Calculated properties

r2SCAN ΔSCF on r2SCAN+rVV10 geometries gives an O atom (in C12H9Co2O6; bonded to C, and to Si of the surface; O-C 1.23 Å, O-surface Si 1.74 Å) of reacted dicobalt hexacarbonyl tert-butylacetylene (split into C12H9Co2O6 (on N and Si) and H (on N)) on bare β-Si3N4(0001) (coverage 0.67 per nm²) (remark: its lab check passed, but had no case like this; the surface is metastable, as it has a lower form; other products may be lower) a BE(O 1s) relative to E_vac of the surface prior to adsorption (single-line experimental calibration) of 539.15 eV.
r²SCAN gives a Ga atom (bonded to 4 O; 3.88 Å from the defect) at interstitial H (charge -1; as H on metal; nearest metals Ga at 1.5 Å, Ga at 2.6 Å, Ga at 2.7 Å, In at 2.8 Å and Ga at 3.1 Å) in amorphous oxide of In and Ga in the atomic ratio 1:5 (remark: not checked against measurements; a learned potential made the glass; usually not the lowest form at this charge; includes a lasting rearrangement of the glass; without the cell's charged background, about 0.2 eV higher per unit of positive charge; with the core hole its sign may differ) an initial-state Ga 1s core-level binding energy shift relative to the Ga average in the defect-free film of 0.00 eV and an initial-state ΔBE(Ga 1s) vs. the same atom without the defect of 0.23 eV.
PBEsol ΔSCF on HSE06 geometries predicts that an added N atom (bonded to 2 H at 1.00 to 1.01 Å and 1 Si at 1.71 Å; 0.3 Å into the amorphous SiO2 from the Si/SiO2 interface at the channel's upper face) at a Si dangling bond (backed by two Si and one O) with added NH2 (charge 0; 0.2 Å into the amorphous SiO2 from the Si/SiO2 interface at the channel's upper face) in a stack of film of HfO₂ on SiO₂-covered Si(001) (remark: atoms' shifts narrowly missed their lab check; one small model of the interface) has a N 1s BE (vs. Si VBM, calibrated to one measured peak) of 397.89 eV.
r2SCAN with HSE06 band edges predicts that a C-on-Ga substitution in Ga₃AlP₄ in No. 215 (ordered alloy, chemical potentials referenced to the elemental phases) (remark: not checked against measurements) has a defect formation energy with EF halfway between the VBM and CBM of 4.70 eV and a lowest-formation-energy charge state at midgap of 1 e.
rev-vdW-DF2 gives the band of the C-C stretch of CH3 bonded to C (mixed with the N-C stretch of CH2 bonded to C and N; the lower in wavenumber of 2 such; one mode per cell) at the reacting site before the step (O)2Hf(NEtMe)2* + H2O → (O)2Hf(NEtMe)(OH)* + HNEtMe (earlier: Hf(NEtMe)4 binds at O-H and loses NEtMe as HNEtMe, then the grafted group loses NEtMe as HNEtMe to another O-H) on amorphous SiO2 with 4.1 OH per nm² (1.5 nm² cell) (remark: such values missed their lab check in r2SCAN+rVV10; one small patch, and a learned potential made the glass) a wave number (harmonic) of 872 cm-1.
r2SCAN ΔSCF on r2SCAN+rVV10 geometries predicts that an N atom (bonded to C and W, and to Ir of the surface) of intact adsorbed W(NtBu)2(NMe2)2 on bare Ir(111) (coverage 0.63 per nm²) (remark: its lab check passed, but had no case like this) has a BE(N 1s) relative to the Fermi edge with single-line experimental calibration of 397.44 eV.
r2SCAN+rVV10 gives one H₂ molecule on suspended single-layer hexagonal BN containing an 16-atom vacancy of four rings fused as in pyrene, with 10 edge atoms each passivated by a single H (physisorbed on the upper side of the relaxed defect, whose two faces are inequivalent) a height of its centre of mass above the sheet's mid-plane of 0.05 Å, a lateral center-of-mass offset from the defect center of 1.01 angstrom, an acute angle between the molecule's axis and the sheet's normal of 13 °, a molecular Bader charge of 0.00 e, a minimum distance between any H atom of the molecule and any H atom of the sheet of 2.69 angstrom and a d(H–H) in the molecule of 0.745 angstrom.
r2SCAN+rVV10 gives the reaction OH(surface) + 1/2 F2(g) → F(surface) + 1/2 O2(g) + 1/2 H2(g) on hydroxylated MgO(111) surface (13.1 bridging OH per nm²) after substitution of 13.1 OH per nm² with F (A = 0.92 nm² per surface cell) (remark: not checked against measurements) a mean differential reaction energy over the range from zero to this coverage of -1.01 eV.
r²SCAN gives Zn substituting for Rh at the Σ3 (111)[11̄0] symmetric tilt grain boundary in RhAl with the CsCl structure (lowest-energy site, one solute atom per 0.61 nm²) a minimum Zn-Rh distance from the solute of 2.54 angstrom, a minimum Zn-Al distance from the solute of 2.61 angstrom and a Voronoi volume VV of solute Zn of 14.9 Å^3.
rev-vdW-DF2 predicts that Si substituted for one Ti atom 0.2 Å below the TiN(100) surface has a z(Si) − z(top atoms of clean surface) of -0.18 angstrom, a displacement Δr of Si from its nominal lattice site of 0.01 angstrom, a shortest d(Si–N) of 1.84 angstrom, an atoms-in-molecules (AIM) charge of silicon of 2.56 e and a maximum host-atom displacement of 0.14 angstrom.
r²SCAN gives nitrogen vacancy near the interface of (11̄00)-oriented GaN with Si₃N₄ (site in the amorphous Si₃N₄ film, 5.2 Å off interface 2, CN = 3 (Si)) (remark: one site in one model; shallow levels aren't counted; its rebonding leaves an atom further out short of a bond) a stable charge state at the VBM of GaN of 3 e and a stable charge q at the GaN conduction-band edge Fermi level position of 1 e.
ωB97M-V/C-PCM//B3LYP-D4 predicts that the aqueous cleavage of the Si-Si bond of SiF3-SiH2CH3 (a cluster model of carbon-doped silicon) by F⁻ (3 further explicit waters, etchant at 1 mol/L, associative path) (remark: this method missed its lab check) has an activation free energy at 25 °C (largest rise from the reactants or any earlier minimum) of 94.2 kJ/mol and a common logarithm of the transition-state theory (TST) rate per bond per second in 1 molar etchant at 25 °C of -3.7.